First-principles data

At the DFT (r2SCAN) level, Ge₁₀SiC in No. 8 (at 2 GPa) shows a density of states N(E) averaged over approximately EF ± 0.4 eV of 0.078 states/eV per atom. According to SevenNet-l3i5+D3(BJ) (machine-learned potential), ScSbSe3 in P21/m (+1.6% biaxial strain in the (001) plane) has a strain energy per atom of 2.932 meV atom⁻¹ and a mean in-plane stress σ∥ (positive = tensile) of 1.121 GPa. According to DFT (PBEsol), Ti4Mn3Rh in P4/mmm (-4.5% uniaxial strain along [110], other dimensions held) has a density of states N(E) averaged over approximately EF ± 0.2 eV of 0.783 states/eV per atom, a strain energy per atom of 27.64 meV atom⁻¹ and a stress along the uniaxial loading direction (positive for tension) of -15.51 GPa. At the DFT (PBEsol) level, the Ba-Ag-Al compound BaAgAl₆ in No. 123 shows a density of states N(E) averaged over approximately EF ± 0.2 eV of 0.290 states/eV per atom. At the MACE-MPA-0 (machine-learned potential) level, Ba3SnO5 in P-43m (remark: doubtful: the cell is unstable against strain in DFT) shows a Hill-averaged shear modulus GH of 2.69 GPa, a VRH Young's modulus of 7.95 GPa, an elastic stiffness coefficient c11 of 80.79 GPa, an elastic stiffness coefficient c12 of 57.87 GPa, an elastic stiffness coefficient c44 of 0.35 GPa and a Hill-averaged Poisson ratio of 0.480. According to DFT (PBEsol), TaW₂N₃ (tantalum tungsten nitride) in No. 155 has a mean atomic volume of 10.2 A^3/atom. According to hybrid DFT (HSE06), KTlInTiCl₆ in No. 146 (+2% biaxial strain in the (11-20) plane) has a calculated E_gap of 2.66 eV. According to DFT (r2SCAN), LuAuP₂ (lutetium gold phosphide) in No. 129 has a ρ_calc of 9.988 g/cm3, a ⟨dNN⟩ of 2.731 Å, a lattice constant a of 3.804 Å, a c-axis length of 9.971 Å and an average distance from the Au site to its 8 nearest neighbors of 2.707 Å. According to DFT (r2SCAN), the Y-Co-Ag compound Y₃CoAg₂ in No. 123 has a mean atomic volume of 22.4 A^3/atom. According to DFT (PBEsol), the Mn-Pt compound Mn₅Pt₃ in No. 123 (remark: doubtful) has a mean atomic volume of 13.5 A^3/atom. At the vdW-DF3-opt1 level, SrZrSbPO8 in Cm shows a calculated E_gap of 3.02 eV. At the DFT (r2SCAN) level, Pt₂CoPdNi₄Si₄ in No. 38 shows a mean atomic volume of 12.2 A^3/atom. According to HSE06+D3, N₂O (nitrous oxide) in No. 62 (at 6 GPa) has a first-shell O bond distance (max.) of 1.184 Å and a volumetric strain of -27.81 %. At the DFT (PBEsol) level, the Co-Ni-Pd-Al compound Co₂NiPd₂Al₅ in No. 2 shows a density of states N(E) averaged over approximately EF ± 0.4 eV of 0.552 states/eV per atom. At the HSE06+D3 level, HfZr3S3Se5 in Cm shows a calculated minimum vertical band gap of 1.229 eV. At the MS2 level, the Fe-Co-Pt-Ni compound Fe₅Co₃PtNi in No. 99 (-1.5% uniaxial strain along [110]) (remark: doubtful: it relaxed to a cell whose proportions differ from the given one's by over 8%) shows a density of states N(E) averaged over approximately EF ± 0.2 eV of 0.634 states/eV per atom, a spin polarization P close to the Fermi level of -55.06 %, a largest atomic spin magnetic moment of 2.981 μB, a strain energy per atom of 0.362 meV atom⁻¹ and a stress along the uniaxial loading direction (positive for tension) of -2.300 GPa.